crystal & functional & remark & result \\
\hline
As$_{0.1}$Se$_{0.76}$S$_{0.14}$ glass & r²SCAN+rVV10 & a learned potential made the glass & density 3.94 g/cm³ \\
Zr$_{0.54}$Hf$_{0.27}$Al$_{0.19}$O$_{1.905}$ glass & r²SCAN+rVV10 & a learned potential made the glass & density 6.27 g/cm³ \\
Zr$_{0.7}$Ti$_{0.3}$O$_2$ glass & r²SCAN+rVV10 & a learned potential made the glass & density 5.09 g/cm³ \\
Zr$_{0.53}$Hf$_{0.47}$O$_x$ glass & r²SCAN+rVV10 & a learned potential made the glass & density 7.356 g/cm³; Young's modulus 135.187 GPa; mean coordination of the cations 6.456; mean bond length 2.120 Å; formation energy -3.686 eV/atom \\